formula; system; theory; remark; co-adsorption energy of both molecules before reaction (negative if bound) [eV]; reaction energy (from the separated reactants to the separated products) [eV]; reaction energy (from the separated reactants to the adsorbed products, before desorption) [eV]; desorption energy of both gaseous products [eV]
α-quartz SiO2(0001) with 9.7 geminal silanols per nm²; etch step (*O)2Si(OH)2 + HF(g) + HF(g) → (*O)2SiF(OH) + HF(g) + H2O(g) (HF replacing OH, with a second HF as the proton's relay), 1.44 nm² cell; ωB97M-V//r2SCAN+rVV10; not checked against measurements; -0.83; -0.09; -1.15; 1.06